Calculated properties

Within r²SCAN, Ba2Cd6Ge3 in P-62m is found to have a defect-free London length λL calculated with r2SCAN, including the spin-orbit correction if any of 93 nm, a clean-limit coherence length (r2SCAN, with any SOC correction) of 1643 nm, a λ⟨ω²⟩ (r2SCAN, with any SOC correction) of 57 meV² and an Allen-Dynes logarithmic average frequency ωln (r2SCAN, any SOC correction included) of 9.7 meV.
Mg2RuSi2 in C2/m was studied in r²SCAN, where its defect-free London length λL calculated with r2SCAN, including the spin-orbit correction if any equals 64 nm, its clean-limit coherence length (r2SCAN, with any SOC correction) equals 2154 nm, its λ⟨ω²⟩ (r2SCAN, with any SOC correction) equals 283 meV² and its Allen-Dynes logarithmic average frequency ωln (r2SCAN, any SOC correction included) equals 22.2 meV.
Within r²SCAN, Tb2Mg3Ni2 in Cmmm is found to have a defect-free London length λL calculated with r2SCAN, including the spin-orbit correction if any of 54 nm, a clean-limit coherence length (r2SCAN, with any SOC correction) of 1724 nm, a λ⟨ω²⟩ (r2SCAN, with any SOC correction) of 102 meV², an Allen-Dynes logarithmic average frequency ωln (r2SCAN, any SOC correction included) of 12.6 meV and a μ₀H_c(0 K) of 3 mT.
Within r²SCAN, Sc2RuSi2 in C2/m is found to have a defect-free London length λL calculated with r2SCAN, including the spin-orbit correction if any of 114 nm, a clean-limit coherence length (r2SCAN, with any SOC correction) of 377 nm, a λ⟨ω²⟩ (r2SCAN, with any SOC correction) of 301 meV² and a logarithmic average phonon frequency ω_log of 22.1 meV.
ZrTi2Ga4 in I4/mmm was studied in r²SCAN, where its defect-free London length λL calculated with r2SCAN, including the spin-orbit correction if any equals 60 nm, its clean-limit coherence length (r2SCAN, with any SOC correction) equals 634 nm, its product λ⟨ω²⟩ of EPC constant and mean square phonon frequency equals 182.9 meV² and its Allen-Dynes logarithmic average frequency ωln (r2SCAN, any SOC correction included) equals 15.9 meV.
Within r²SCAN, SrPd2Zn3 in P6/mmm is found to have a defect-free London length λL calculated with r2SCAN, including the spin-orbit correction if any of 38 nm, a clean-limit coherence length (r2SCAN, with any SOC correction) of 3448 nm, a λ⟨ω²⟩ (r2SCAN, with any SOC correction) of 71 meV² and an Allen-Dynes logarithmic average frequency ωln (r2SCAN, any SOC correction included) of 11.9 meV.